- C8H26Al2N4 in P-1, -1% biaxial strain in the (001) plane: r2SCANh calculated smallest direct gap 4.977 eV
- O₄PbSr₃ in #221: LDA (VWN) calculated smallest direct gap 1.517 eV